First-principles data

Within rev-vdW-DF2//r²SCAN+rVV10, the reaction CH3* → CH3(g) (desorption of a radical) at a surface N atom on H-terminated InN(000$\bar{1}$) apart from the reaction site (H adatoms at 0.75 per surface atom, one of them on an adjacent N, 1.30 nm² cell) (remark: not checked against measurements) is found to have a desorption energy (E$_{des}$) of 3.75 eV.
The reaction CH3* → CH3(g) (desorption of a radical) at a surface C atom on otherwise H-passivated C(110) diamond surface (neighbouring C atom carrying H, lateral cell area 1.07 nm²) was studied in rev-vdW-DF2//r²SCAN+rVV10 (remark: not checked against measurements), where its desorption energy (E$_{des}$) equals 2.96 eV.
The reaction C2H5* → C2H5(g) (desorption of a radical) at a surface In atom on otherwise clean InP(111)A 2×2 surface (with a bare neighbouring P atom, 1.80 nm² surface cell) was studied in rev-vdW-DF2//r²SCAN+rVV10 (remark: not checked against measurements; its electronic state is in doubt), where its desorption energy (E$_{des}$) equals 0.99 eV.
Within rev-vdW-DF2//r²SCAN+rVV10, the reaction Cl* → Cl(g) (desorption of a radical) at a surface In atom on otherwise clean InP(111)A 2×2 surface (with a bare neighbouring P atom, 1.80 nm² surface cell) (remark: not checked against measurements) is found to have a desorption energy (E$_{des}$) of 2.73 eV.
Within rev-vdW-DF2//r²SCAN+rVV10, the reaction CH3* → CH3(g) (desorption of a radical) at a surface As atom on β2(2×4) reconstruction of otherwise bare InAs(001) (a neighbouring As bears nothing, the dimer is a top one, 2.96 nm² cell) (remark: not checked against measurements) is found to have a desorption energy (E$_{des}$) of 1.64 eV.
Within RPBE//r²SCAN+rVV10, the reaction Cl* → Cl(g) (desorption of a radical) at a surface In atom on otherwise H-terminated InN(0001)-(2×2) with N adatoms (lateral cell area of 1.30 nm²) (remark: not checked against measurements) is found to have a desorption energy (E$_{des}$) of 3.49 eV.
Within rev-vdW-DF2//r²SCAN+rVV10, the reaction Al(CH3)2* → AlCH3* + CH3(g) (desorption of a radical) at a surface Sb atom on otherwise clean GaSb(110) surface (lateral cell area of 1.58 nm²) (remark: not checked against measurements; includes a rearrangement of the surface) is found to have a desorption energy (E$_{des}$) of 2.68 eV.